DFT results

When a neutral O vacancy (next to 1 Cd and 3 Sc) in Sc4CdZnO8 [F-43m, No. 216] (supercell of 28 atoms) is calculated with r2SCAN, the mean outward shift of the defect site's first shell of neighbours is -0.088 Å and the largest shift of a host atom is 0.576 Å.

When a neutral Pd-on-Sc antisite in Mg2Sc3Pd3 [P63/mcm] (32-atom cell) is calculated with r2SCAN, the mean outward shift of the defect site's first shell of neighbours is -0.035 Å and the largest shift of a host atom is 0.108 Å.

We ran r2SCAN on a neutral Ta vacancy in Ta2W2MoRu5 [P2/m] (30-atom cell) and found that its mean outward shift of the defect site's first shell of neighbours is -0.012 Å and its largest shift of a host atom is 0.130 Å.

When a neutral P-on-Ga antisite (next to 4 Sb) in In2Ga2PSb3 [Amm2] (32-atom cell) is calculated with r2SCAN, the mean outward shift of the defect site's first shell of neighbours is 0.004 Å and the largest shift of a host atom is 0.131 Å.

When a neutral U vacancy in UAsTe [P4/nmm] (24-atom cell) is calculated with PBEsol, the mean outward shift of the defect site's first shell of neighbours is -0.040 Å and the largest shift of a host atom is 0.096 Å.

When a neutral S vacancy (site 2 of 4) in MgCd5S4Te2 [Cm, No. 8] (supercell of 36 atoms) is calculated with r2SCAN, the mean outward shift of the defect site's first shell of neighbours is -0.218 Å and the largest shift of a host atom is 0.735 Å.

When a neutral Fe antisite on the Co site in Ti2FeCoSb2 [I-42d, No. 122] (supercell of 24 atoms) is calculated with r2SCAN (remark: doubtful), the mean outward shift of the defect site's first shell of neighbours is 0.023 Å and the largest shift of a host atom is 0.045 Å.

We ran PBEsol on a neutral Pt vacancy (next to 2 Mn, 8 Pt and 2 Y) in YMnPt6 [P4/mmm, No. 123] (supercell of 32 atoms) and found that its mean outward shift of the defect site's first shell of neighbours is -0.036 Å and its largest shift of a host atom is 0.135 Å.

We ran r2SCAN on a neutral Rh-on-Pt antisite in Mg5Rh2Pt [Pbam] (32-atom cell) and found that its mean outward shift of the defect site's first shell of neighbours is -0.023 Å and its largest shift of a host atom is 0.034 Å.

We ran r2SCAN on a neutral C vacancy in Ti4CrCN4 [R-3m, No. 166] (supercell of 40 atoms) and found that its mean outward shift of the defect site's first shell of neighbours is 0.080 Å and its largest shift of a host atom is 0.082 Å.

We ran r2SCAN on a neutral Zr antisite on the Ag site in Zr5Ag [P4/mmm, No. 123] (supercell of 24 atoms) and found that its mean outward shift of the defect site's first shell of neighbours is 0.013 Å and its largest shift of a host atom is 0.040 Å.

When a neutral I vacancy in CoTeI [Pmmn, No. 59] (supercell of 24 atoms) is calculated with r²SCAN+rVV10, the mean outward shift of the defect site's first shell of neighbours is 0.114 Å and the largest shift of a host atom is 0.114 Å.

We ran r2SCAN on a neutral Pb vacancy (site 1 of 2) in LiAlPb2O6 [R3] (40-atom cell) and found that its mean outward shift of the defect site's first shell of neighbours is 0.152 Å and its largest shift of a host atom is 0.705 Å.

We ran r2SCAN on a neutral Ga-on-As antisite (next to 3 B) in InGaB2As4 [P1] (32-atom cell) and found that its mean outward shift of the defect site's first shell of neighbours is 0.060 Å and its largest shift of a host atom is 0.136 Å.

We ran r2SCAN on a neutral In vacancy in InGa3Al4As8 [Pm, No. 6] (supercell of 64 atoms) and found that its mean outward shift of the defect site's first shell of neighbours is -0.359 Å and its largest shift of a host atom is 0.517 Å.

We ran r2SCAN on a neutral O vacancy (next to 1 Fe and 1 Ti) in Sr3TiFe2O9 [P-3m1, No. 164] (supercell of 45 atoms) and found that its mean outward shift of the defect site's first shell of neighbours is 0.117 Å and its largest shift of a host atom is 0.319 Å.

We ran r2SCAN on a neutral Cu antisite on the Au site in Pt2AuCu9 [P4/mmm, No. 123] (supercell of 48 atoms) and found that its mean outward shift of the defect site's first shell of neighbours is -0.059 Å and its largest shift of a host atom is 0.065 Å.

When a neutral La vacancy in La6YS8 [I4/mmm, No. 139] (supercell of 30 atoms) is calculated with r2SCAN, the mean outward shift of the defect site's first shell of neighbours is 0.044 Å and the largest shift of a host atom is 0.074 Å.

When a neutral Ti vacancy in TiCu2Ge [P4/mmm, No. 123] (supercell of 32 atoms) is calculated with r2SCAN, the mean outward shift of the defect site's first shell of neighbours is -0.067 Å and the largest shift of a host atom is 0.092 Å.

We ran r2SCAN on a neutral N vacancy (next to 1 Al and 5 Sc) in Sc4In3AlN8 [Pm, No. 6] (supercell of 32 atoms) and found that its mean outward shift of the defect site's first shell of neighbours is 0.065 Å and its largest shift of a host atom is 0.116 Å.

We ran r2SCAN on a neutral Fe vacancy (site 1 of 4) in WMo3Fe8 [P3m1, No. 156] (supercell of 36 atoms) and found that its mean outward shift of the defect site's first shell of neighbours is -0.136 Å and its largest shift of a host atom is 0.149 Å.

We ran r2SCAN on a neutral Pt antisite on the Au site in Pt2Au2Cu3 [P-1, No. 2] (supercell of 28 atoms) and found that its mean outward shift of the defect site's first shell of neighbours is -0.020 Å and its largest shift of a host atom is 0.046 Å.

We ran r2SCAN on a neutral Mn vacancy in AgMnO2 [C2/m] (36-atom cell) (remark: not the ground state) and found that its mean outward shift of the defect site's first shell of neighbours is 0.205 Å and its largest shift of a host atom is 0.427 Å.

We ran r2SCAN on a neutral Se antisite on the Te site in Zn3Se2Te [P3m1, No. 156] (supercell of 24 atoms) and found that its mean outward shift of the defect site's first shell of neighbours is -0.121 Å and its largest shift of a host atom is 0.139 Å.

We ran r2SCAN on a neutral Al vacancy (site 3 of 4) in Mo2CuAl9 [P312, No. 149] (supercell of 36 atoms) and found that its mean outward shift of the defect site's first shell of neighbours is -0.019 Å and its largest shift of a host atom is 0.097 Å.

When a neutral P antisite on the Co site in SrCo2GeP [I4mm, No. 107] (supercell of 25 atoms) is calculated with r2SCAN, the mean outward shift of the defect site's first shell of neighbours is 0.069 Å and the largest shift of a host atom is 0.470 Å.

We ran r2SCAN on a neutral Al vacancy (site 3 of 3) in Al7NAs6 [R3, No. 146] (supercell of 42 atoms) and found that its mean outward shift of the defect site's first shell of neighbours is -0.174 Å and its largest shift of a host atom is 0.276 Å.

When a neutral Sn vacancy in SnSi5C6 [Pmm2, No. 25] (supercell of 48 atoms) is calculated with HSE06, the mean outward shift of the defect site's first shell of neighbours is -0.163 Å and the largest shift of a host atom is 0.614 Å.

We ran r2SCAN on a neutral Sc vacancy (next to 2 Ge, 6 Ru and 6 Sc) in Sc6Ru5Ge [Immm, No. 71] (supercell of 24 atoms) and found that its mean outward shift of the defect site's first shell of neighbours is -0.252 Å and its largest shift of a host atom is 2.645 Å.

When a neutral Ti vacancy in ZrTi2AgN [P4/mmm, No. 123] (supercell of 30 atoms) is calculated with r2SCAN, the mean outward shift of the defect site's first shell of neighbours is -0.002 Å and the largest shift of a host atom is 0.234 Å.

When a neutral Pt vacancy (next to 4 Al and 4 Cu) in Pt4Cu3Al3 [P3m1, No. 156] (supercell of 30 atoms) is calculated with r2SCAN, the mean outward shift of the defect site's first shell of neighbours is -0.081 Å and the largest shift of a host atom is 0.281 Å.

When a neutral Ge antisite on the In site in Ge2BiInTe5 [P3m1, No. 156] (supercell of 36 atoms) is calculated with r²SCAN+rVV10, the mean outward shift of the defect site's first shell of neighbours is -0.025 Å and the largest shift of a host atom is 0.242 Å.